DFT results

When the step edge parallel to [001] between (110) terraces of nickel monoaluminide (space group Pm-3m) (unreconstructed single-layer step, vicinal (320) surface, terrace width 10.1 Å, most stable edge termination in PBEsol at mid-range chemical potentials, lowest-coordinated atom 8-fold Al, excess of 0.5 Al atoms per period relative to bulk plus terraces) is calculated with LDA on rescaled PBEsol geometries (remark: the same calculation in r2SCAN+rVV10 missed its lab check), the step formation energy per period at chemical potentials midway between the elemental limits is 275 meV, the E_step per unit length (μ midway between the pure-element limits) is 96.9 meV/Å, the step energy per repeat unit under Ni-rich conditions (Δμ_Ni = 0 relative to elemental Ni) is 630 meV and the step energy per repeat unit under Al-rich conditions (Δμ_Al = 0 relative to elemental Al) is -80 meV.
We ran r2SCAN+rVV10 on rescaled PBEsol geometries on the step edge parallel to [001] between (110) terraces of ruthenium aluminide (space group Pm-3m) (1 ML step without reconstruction, from vicinal (430) (w_terrace = 14.7 Å), 2nd most stable step-edge termination at mid-range μ in PBEsol, CN_min = 8 (Ru), ΔN_Al = −0.5 per period referenced to bulk and terraces) (remark: this method missed its lab check; run without spin, though a magnetic state lies lower; the unreconstructed terrace may be unstable against steps) and found that its step formation energy per period at chemical potentials midway between the elemental limits is 1305 meV, its E_step per unit length (μ midway between the pure-element limits) is 437.9 meV/Å, its step energy per repeat unit under Ru-rich conditions (Δμ_Ru = 0 relative to elemental Ru) is 955 meV and its step energy per repeat unit under Al-rich conditions (Δμ_Al = 0 relative to elemental Al) is 1655 meV.
When the densely packed step exposing a triangular microfacet (step B) on the (111) facet of rhodium (space group Fm-3m) (obtained from the unreconstructed stepped (331) surface with single-layer steps and 5.4 Å terraces) is calculated with r2SCAN+rVV10 on rescaled PBEsol geometries (remark: this method missed its lab check), the E_step per period along the step is 527 meV and the step formation energy β per unit length is 196.3 meV/Å.
We ran LDA on rescaled PBEsol geometries on the step along [1-11] on the (110) surface of Mo (space group Im-3m) (unreconstructed, one layer high, from the vicinal (5 4 -1) surface with terraces 11.5 Å wide) (remark: the same calculation in r2SCAN+rVV10 missed its lab check) and found that its E_step per period along the step is 458 meV and its step formation energy β per unit length is 169.8 meV/Å.
When the densely packed step exposing a triangular microfacet (step B) on the (111) facet of nickel disilicide (fluorite structure, unreconstructed, terrace ending in a whole Si-Ni-Si layer, one layer high, from the vicinal (331) surface with terraces 7.7 Å wide, third lowest-energy edge termination in PBEsol at midway chemical potentials, whose least coordinated atom is Si with 4 neighbours, with 1 more Si atom per period than the crystal and its terraces would have) is calculated with PBEsol (remark: the same calculation in r2SCAN+rVV10 missed its lab check), the step formation energy per period at chemical potentials midway between the elemental limits is 982 meV, the E_step per unit length (μ midway between the pure-element limits) is 257.5 meV/Å, the step energy per repeat unit under Ni-rich conditions (Δμ_Ni = 0 relative to elemental Ni) is 1320 meV and the step energy per repeat unit under Si-rich conditions (Δμ_Si = 0 relative to elemental Si) is 644 meV.
When the step along [1-10] on the (110) surface of MoSi2 (C11b structure, unreconstructed, one layer high, from the vicinal (2 2 -1) surface with terraces 15.6 Å wide, lowest-energy edge termination in PBEsol at midway chemical potentials, whose least coordinated atom is Si with 5 neighbours, with 1 more Si atom per period than the crystal and its terraces would have) is calculated with LDA on rescaled PBEsol geometries (remark: the same calculation in r2SCAN+rVV10 missed its lab check), the step formation energy per period at chemical potentials midway between the elemental limits is 162 meV, the E_step per unit length (μ midway between the pure-element limits) is 36.1 meV/Å, the step energy per repeat unit under Mo-rich conditions (Δμ_Mo = 0 relative to elemental Mo) is 598 meV and the step energy per repeat unit under Si-rich conditions (Δμ_Si = 0 relative to elemental Si) is -274 meV.
When the step edge parallel to [011] between (100) terraces of copper (space group Fm-3m) (obtained from the unreconstructed stepped (7 -1 1) surface with single-layer steps and 8.8 Å terraces) is calculated with PBEsol (remark: the same calculation in r2SCAN+rVV10 missed its lab check), the E_step per period along the step is 166 meV and the step formation energy β per unit length is 65.6 meV/Å.
We ran PBEsol on the step edge parallel to [010] between (100) terraces of aluminum (space group Fm-3m) (obtained from the unreconstructed stepped (501) surface with single-layer steps and 10.0 Å terraces) (remark: the same calculation in r2SCAN+rVV10 missed its lab check; not converged with the slab's thickness or the k-mesh) and found that its E_step per period along the step is 233 meV and its step formation energy β per unit length is 58.1 meV/Å.